First-principles data

Ir(CH2CHCH2)2(CH2CCH2) on the (111) surface of iridium precovered with 5.0 CH3C species per nm² (1.61 nm² surface supercell) was studied in optB88-vdW//rev-vdW-DF2 (remark: the same calculation in rev-vdW-DF2 missed its lab check on clean surfaces), where its formation energy (against Ir(s), CH4(g) and H2(g)) equals 8.60 eV and its change in adsorption energy from the clean surface (positive if weaker) equals 1.60 eV.